First-principles data

Crystal, Space group, Case, Functional, Result
CsRbPb2STe2, Cm, +3.6% shear strain between [001] and [010], PBEsol, elastic strain energy 0.956 meV/atom; stress in shear 0.192 GPa
MgCdS2, R3m, +0.5% [0001] uniaxial strain, r2SCAN, elastic strain energy 0.107 meV/atom; uniaxial normal stress (compression negative) 0.376 GPa
rutile germanium dioxide, -, "+2% biaxial strain in (110), no Poisson relaxation", PBEsol, elastic strain energy 14.67 meV/atom; average in-plane stress (σ_xx + σ_yy)/2 (tensile > 0) 11.99 GPa
Ge5Si3, Cm, (010)-plane biaxial strain: +2%, LDA, elastic strain energy 9.486 meV/atom; average in-plane stress (σ_xx + σ_yy)/2 (tensile > 0) 3.489 GPa
LiC2HO2, P-1, "under uniaxial strain of +3% in the [100] direction, other dimensions fixed", r2SCAN, elastic strain energy 1.464 meV/atom; uniaxial normal stress (compression negative) 1.546 GPa
layered lithium niobite, -, "under uniaxial strain of +3% in the [11-20] direction, other dimensions fixed", optPBE-vdW, elastic strain energy 10.11 meV/atom; uniaxial normal stress (compression negative) 11.20 GPa
In2AlN3, P3m1, -0.5% [0001] uniaxial strain, N12, elastic strain energy 0.318 meV/atom; uniaxial normal stress (compression negative) -1.390 GPa
GaAl2P3, Imm2, "+3% biaxial strain in the (001) plane, other dimensions held", PBEsol, elastic strain energy 20.73 meV/atom; average in-plane stress (σ_xx + σ_yy)/2 (tensile > 0) 5.131 GPa
magnesium sesquicarbide (Mg2C3), C2/m, (100)-plane biaxial strain: -1.5%, r2SCAN, elastic strain energy 2.329 meV/atom; average in-plane stress (σ_xx + σ_yy)/2 (tensile > 0) -2.362 GPa
diindium pentatelluride (In2Te5), C2/m, +2.25% [010] uniaxial strain, LDA, elastic strain energy 2.361 meV/atom; uniaxial normal stress (compression negative) 1.044 GPa
B3N2As, I-4m2, -1.2% uniaxial strain along [001], r2SCAN, elastic strain energy 1.875 meV/atom; uniaxial normal stress (compression negative) -5.800 GPa
TeAsCl, P6_3mc, -2.4% [1-100] uniaxial strain, r2SCAN+D3(BJ), elastic strain energy 3.350 meV/atom; uniaxial normal stress (compression negative) -1.674 GPa
Al2NP, P3m1, (11-20)-plane biaxial strain: +1.6%, HSEsol, elastic strain energy 7.061 meV/atom; average in-plane stress (σ_xx + σ_yy)/2 (tensile > 0) 4.068 GPa
Zr3Ti3Te4, Amm2, +2% uniaxial strain along [100], LDA, elastic strain energy 4.684 meV/atom; uniaxial normal stress (compression negative) 3.259 GPa
tetragonal SrC2, I4/mmm, -4.5% biaxial strain in the (001) plane, MACE-MPA-0+D3(BJ) (machine-learned potential), elastic strain energy 44.63 meV/atom; average in-plane stress (σ_xx + σ_yy)/2 (tensile > 0) -9.614 GPa
Zn3WN4, I-42m, (100)-plane biaxial strain: -2%, r2SCAN, elastic strain energy 6.438 meV/atom; average in-plane stress (σ_xx + σ_yy)/2 (tensile > 0) -4.228 GPa
Cs2SeCl4Br2, I4/mmm, (001)-plane biaxial strain: -1.5%, r2SCAN, elastic strain energy 0.960 meV/atom; average in-plane stress (σ_xx + σ_yy)/2 (tensile > 0) -0.324 GPa
In4NSbPAs, Cm, +1.5% uniaxial strain along [010], HSE06, elastic strain energy 1.655 meV/atom; uniaxial normal stress (compression negative) 1.429 GPa
AgC2N3, Pnma, "-3% uniaxial strain along [001], other dimensions held", PBEsol, elastic strain energy 0.576 meV/atom; uniaxial normal stress (compression negative) -0.391 GPa
YScIn2N4, R-3m, +0.8% [0001] uniaxial strain, PBEsol, elastic strain energy 0.654 meV/atom; uniaxial normal stress (compression negative) 2.300 GPa
TiRhAs, F-43m, -1% [111] uniaxial strain, PBEsol, elastic strain energy 1.050 meV/atom; uniaxial normal stress (compression negative) -2.035 GPa
MgGaAlSeS2Te, P1, (001)-plane biaxial strain: -0.8%, PET-OMat-S+D3(BJ) (machine-learned potential), elastic strain energy 0.451 meV/atom; average in-plane stress (σ_xx + σ_yy)/2 (tensile > 0) -0.359 GPa
GeTiO4, Cc, +1% biaxial strain in the (100) plane, r2SCAN, elastic strain energy -0.005 meV/atom; average in-plane stress (σ_xx + σ_yy)/2 (tensile > 0) 0.090 GPa
B2PAs, P-4m2, (100)-plane biaxial strain: -0.75%, PBEsol, elastic strain energy 1.772 meV/atom; average in-plane stress (σ_xx + σ_yy)/2 (tensile > 0) -3.062 GPa
Ga2At3, I41/amd, +0.75% biaxial strain in the (110) plane, LDA, elastic strain energy 0.424 meV/atom; average in-plane stress (σ_xx + σ_yy)/2 (tensile > 0) 0.242 GPa
WRu2Ni, P4/mmm, +2% [001] uniaxial strain, MACE-MPA-0 (machine-learned potential), elastic strain energy 3.420 meV/atom; uniaxial normal stress (compression negative) 4.077 GPa
MAX-phase niobium gallium carbide, -, (0001)-plane biaxial strain: -1.5%, MACE-MPA-0 (machine-learned potential), elastic strain energy 5.647 meV/atom; average in-plane stress (σ_xx + σ_yy)/2 (tensile > 0) -4.184 GPa
α-bismuth selenide, -, +1.2% [11-20] uniaxial strain, rVV10, elastic strain energy 0.758 meV/atom; uniaxial normal stress (compression negative) 0.675 GPa
rhombohedral potassium niobate, R3m, -1.5% [1-100] uniaxial strain, PBEsol, elastic strain energy 1.442 meV/atom; uniaxial normal stress (compression negative) -2.827 GPa
MgCdSnS3, P3m1, "+1% biaxial strain in (11-20), no Poisson relaxation", PBEsol, elastic strain energy 2.108 meV/atom; average in-plane stress (σ_xx + σ_yy)/2 (tensile > 0) 1.620 GPa
K2HfTeO6, Fm-3m, -2.4% [001] uniaxial strain, SevenNet-l3i5 (machine-learned potential), elastic strain energy 8.245 meV/atom; uniaxial normal stress (compression negative) -8.687 GPa
CsCl-type iron monosilicide, -, "+2% biaxial strain in (110), no Poisson relaxation", PBEsol, elastic strain energy 14.28 meV/atom; average in-plane stress (σ_xx + σ_yy)/2 (tensile > 0) 10.53 GPa